When an isolated neutral Li–C atom pair (lowest-energy state found, classical scattering from the repulsive branch, as a function of c.m. collision energy) is calculated with scalar-relativistic Hartree-Fock (remark: not checked against measurements), the transport cross section at 100 eV is 0.766 Å², the transport cross section at 300 eV is 0.326 Å², the transport cross section at 1000 eV is 0.102 Å² and the transport cross section at 3000 eV is 0.0260 Å².
We ran r2SCAN on an O atom (bonded to 1 In, 1 Ga and 1 Zn; 3.07 Å from the defect) at an O vacancy holding one H (charge +1; as H on metal; the missing O was bonded to 3 In; nearest metals In at 2.1 Å, In at 2.1 Å, In at 2.2 Å, Zn at 2.9 Å and Ga at 3.4 Å) in non-crystalline InGaZnO4 formed by cooling at 3 kelvin per picosecond (remark: such values missed their lab check; a learned potential made the glass) and found that its ¹⁷O quadrupolar coupling constant C_Q is 4.66 MHz and its quadrupolar asymmetry parameter η_Q is 0.46.
When a Ga atom (bonded to 5 O at 1.86 to 2.10 Å) in Ga-Zn-O in the amorphous phase (Ga:Zn at. ratio 5:1) (sample 2, generated by quenching, no defect introduced) is calculated with LAK on r2SCAN geometries (remark: such values missed their lab check; a learned potential made the glass), the C_Q (e²qQ/h) of ⁷¹Ga is -16.2 MHz.
We ran scalar-relativistic r2SCAN on an isolated neutral Si–Pd atom pair (lowest-energy state found, ratio of the interatomic potential to the unscreened nuclear repulsion) (remark: not checked against measurements) and found that its screening function χ at an internuclear separation of 1.1 Å is 0.00696, its screening function χ at an internuclear separation of 1.2 Å is 0.00452, its screening function χ at an internuclear separation of 1.3 Å is 0.00285, its screening function χ at an internuclear separation of 1.4 Å is 0.00169, its screening function χ at an internuclear separation of 1.5 Å is 0.000851 and its screening function χ at an internuclear separation of 1.6 Å is 0.000259.
When the second intermediate in the aqueous cleavage of the Si-O bond of Si(OH)3-OSn(OH)3 (a cluster model of a silicate of Sn) by F⁻ (3 further explicit waters, etchant at 1 mol/L, associative path; at this point: adduct) is calculated with ωB97M-V/SMD//B3LYP-D4, the Wiberg bond index (WBI) for the Si-O bond to the departing group is 0.46, the q_IAO(central Si) is 1.91 e, the leaving-oxygen IAO charge is -0.86 e and the Wiberg bond order (WBO) of the new silicon–fluorine bond is 0.49.
When the reaction OH* + aniline → NHPh* + H2O on hydroxylated hexagonal La2O3(0001), with 10.0 OH per nm² (1.20 nm² cell, gas at 10 Pa) is calculated with transition-state theory on ωB97M-V//r2SCAN+rVV10 (remark: not checked against measurements; the slab has a lower form; the surface has many forms, and lower ones may exist), the E_a for desorption of the gaseous product (Arrhenius, 250 °C) is 1.24 eV and the log10 of the first-order rate constant for desorption of the gaseous product in s⁻¹ at 250 °C is 4.9.
We ran a collision-limit estimate on CCSD(T)//PBE0-D3(BJ) with Lindemann falloff on the gas-phase reaction N(CH3)3 → CH3N(CH2)CH3 + H (remark: not checked against measurements) and found that its log10 of the upper limit to the rate constant in s⁻¹ at 300 °C in 100 Pa of N2 is -17.6.
We ran r2SCAN+rVV10//rev-vdW-DF2 on the reaction Ta(NH2)* → Ta* + NH2* on N-terminated ε-TaN(10-11) (remark: the same calculation in rev-vdW-DF2 missed its lab check) and found that its intrinsic activation energy of the surface step, from the adsorbed reactant is 1.07 eV.
When the gas-phase dissociative ionization e⁻ + nBuOH → nBu + OH⁺ + 2 e⁻ (parent molecule: 1-butanol) is calculated with ωB97M-V//ωB97X-D3(BJ), the minimum energy thermochemically required for the reaction at 0 K is 16.95 eV.
When a Si dangling bond with three Si back-bonds in the near-interface region of Si(001) covered by HfO2 (0.6 Å into the Si from interface 1, the upper (001) face of Si against HfO2, total charge 0, reaction: among the atoms of Si• + HF, a step that breaks Si-Si, Hf-F and O-H and forms Si-F, Si-H and O-Hf) is calculated with r2SCAN (remark: one path at one site in one model; an end point may not be fully relaxed; not checked against measurements), the IS energy referenced to the separated reactants, neutral dangling bond and gas-phase HF is -0.96 eV and the total-energy change from separated reactants to separated products is 0.54 eV.
When the surface reaction (CH3)3CNH2_ads → (CH3)3CNH_ads + H_ads on single-crystal W(110) is calculated with rev-vdW-DF2, the stretched N-H bond length in the TS geometry (bond breaking) is 1.34 angstrom, the ν_imag of the transition state (magnitude, slab frozen) is 1291 cm⁻¹, the Bader charge on the adsorbate in the transition state (net) is -0.32 e and the zero-point energy contribution to the forward activation barrier is -0.19 eV.
We ran r2SCAN ΔSCF on r2SCAN+rVV10 geometries on a Si atom (in C2H9N2Si; bonded to N and 2 C, and to O of the surface) of the adsorbed product of the step O-SiMe2(NMe2)* + N2H4 → O-SiMe2(NHNH2)* + HNMe2 (earlier: SiMe2(NMe2)2 binds at O-H and loses NMe2 as HNMe2) on hydroxylated α-cristobalite SiO2(101) (single silanols, 4.9 OH/nm²) (θ = 0.61 nm⁻²) (remark: its lab check passed, but had no case like this; the product may have lower forms) and found that its binding energy E_b of the silicon 2p3/2 level with respect to the vacuum level of the surface without adsorbates (calibrated to one measured line) is 106.95 eV, its Si 2p3/2 binding energy shift relative to the substrate peak is -1.70 eV, its initial-state term of ΔE_B(Si 2p3/2) relative to the substrate line is -1.49 eV and its final-state relaxation term in BE(Si 2p3/2) − BE(substrate Si 2p3/2) is -0.21 eV.
We ran scalar-relativistic r2SCAN on an isolated pair of neutral C and I atoms (lowest electronic state found, spin-unrestricted) and found that its ⟨S²⟩ value at R = 0.5 Å is 3.75, its ⟨S²⟩ value at R = 0.6 Å is 3.75, its ⟨S²⟩ value at R = 0.7 Å is 0.76, its ⟨S²⟩ value at R = 0.8 Å is 3.76, its ⟨S²⟩ value at R = 0.9 Å is 3.76 and its ⟨S²⟩ value at R = 1 Å is 3.76.
When the MoCl + H channel of gas-phase MoHCl dissociation is calculated with PBE0-D3(BJ)//ωB97X-D3(BJ) (remark: not checked against measurements), the energy required to break the bond at T = 0 K is 2.36 eV.
When the gas-phase dissociation pyrimidine → C4H3N2 (SMILES [c]1cncnc1) + H is calculated with PBE0-D3(BJ)//ωB97X-D3(BJ) (remark: not checked against measurements), the energy required to break the bond at T = 0 K is 4.73 eV.
When an isolated neutral Co–Nb atom pair (lowest-energy electronic solution found, head-on encounter, energy as E_CM) is calculated with scalar-relativistic MP2 (remark: not checked against measurements; less sure, as one determinant describes the pair poorly; far from CCSD(T), as second order isn't enough), the r_min(E = 1 eV) is 1.433 angstrom, the r_min(E = 3 eV) is 1.401 angstrom, the r_min(E = 10 eV) is 1.322 angstrom and the r_min(E = 30 eV) is 1.191 angstrom.
When gaseous triplet PtH2(CH3)2(CO) is calculated with ωB97X-D3(BJ) (remark: a species has a lower, rearranged form; a species is a high-lying triplet, not what would really form), the dipole moment is 1.33 D.
When aluminum-doped Hf0.5Zr0.5O2, monoclinic P21/c polymorph, 6.25% cation-site substitution, 1.56% of O sites vacant as compensation (ε_xx = ε_yy = -1% referred to the polar phase's (111) plane, this phase's own lowest-energy orientation, one SQS realization, Hf15Zr15Al2O63) is calculated with r2SCAN+rVV10 (remark: the monoclinic phase is strongly distorted), the O effective coordination number is 3.1 and the average bond length of O is 2.098 angstrom.
We ran PBE0-D3(BJ)/SMD//B3LYP-D4 on the aqueous cleavage of the Si-O bond of Si(OSiH3)2F-OSiH3 (a cluster model of SiO2) by water (helped by NH4⁺) (explicit solvation by 3 further H2O, 1 mol dm⁻³ etchant, by an associative mechanism) (remark: this method missed its lab check) and found that its Gibbs free energy of the reactant complex relative to the separated reactants at 25 °C is 36.6 kJ/mol, its ΔG_TS1 relative to the sum of the isolated reactants (Si–O bond making, T = 25 °C) is 59.3 kJ/mol, its free-energy difference at 25 °C (first intermediate, an adduct, minus separated reactants) is 48.6 kJ/mol, its Gibbs free energy change from the separated reactants to the second intermediate, an adduct, at 25 °C is 64.1 kJ/mol, its Gibbs energy of the third reaction intermediate (adduct) minus the summed Gibbs energies of the individual reactants at 25 °C is 66.5 kJ/mol and its ΔG(separated reactants → product complex) at 25 °C is 32.1 kJ/mol.
When the reaction Ru(tmm)(CO)3* → Ru(CO)3* + tmm* on Ru(0001) precovered with 3.1 tmm per nm² (1.59 nm² cell, tmm: trimethylenemethane) is calculated with r2SCAN+rVV10//rev-vdW-DF2 (remark: the same calculation in rev-vdW-DF2 missed its lab check on clean surfaces' barriers; only an estimate, as no saddle converged; it binds differently on the clean surface; the clean surface's value is doubtful), the transition-state energy relative to that on the clean surface, both referenced to the gas phase is 4.76 eV.
We ran rev-vdW-DF2 with HSE06 band edges on P at an interstitial site (P_i) in CuAu-ordered Ga0.5Al0.5As [P-4m2] (ordered compound, μ_i set to the pure elements) (remark: a lower state may be missing; not checked against measurements) and found that its defect formation energy with E_F halfway between the VBM and CBM is 2.76 eV and its equilibrium charge state for a mid-gap Fermi level is -1 e.
We ran r2SCAN on an Ir substitutional on Hf (IrHf) in monoclinic HfO2 [P2_1/c] (charge -3, atom: Ir with 4 O at 2.01 to 2.08 Å and 1 Hf at 2.66 Å, part of the defect) and found that its Ir Bader charge q (ground state) is 0.56 e.
We ran r2SCAN+rVV10 on the reaction Cl* + Si2H6 → SiH3* + SiH3Cl on Si0.5Ge0.5(100)-(2×1):Cl (1 Cl per dimer atom) (supercell area of 1.22 nm²) (remark: this method missed its lab check on barriers; one random arrangement of the alloy) and found that its saddle-point energy relative to the isolated reactants is 1.52 eV.
We ran LAK on r2SCAN geometries on an O atom (bonded to 2 Ga and 2 Zn; 3.69 Å from the defect) at interstitial H (charge -1; as a hydroxyl; nearest metals Ga at 2.5 Å, Ga at 2.5 Å, Zn at 2.9 Å, Ga at 3.0 Å and Ga at 3.2 Å) in Ga-Zn-O in the amorphous phase (Ga:Zn at. ratio 2:1) (remark: such values missed their lab check; a learned potential made the glass; metals trap two of the electrons, and in HSE06 such forms are almost never as stable as charge +1; includes a lasting rearrangement of the glass) and found that its ¹⁷O quadrupolar coupling constant C_Q is -3.05 MHz.